DFT results

Within r2SCAN+rVV10 with HSE06 band edges, P6/mmm VB2(10-12) on F-43m BN(110) (remark: this method failed a lab check: a barrier's change between two metals on one substrate) is found to have an n-SBH of 3.07 eV and a p-SBH of 2.72 eV. tetragonal PdS(100) on tetragonal AgInSe₂(101) was studied in r2SCAN+rVV10 with HSE06 band edges, where its VBM of the film relative to the substrate equals -0.295 eV and its CBM of the film relative to the substrate equals -0.297 eV.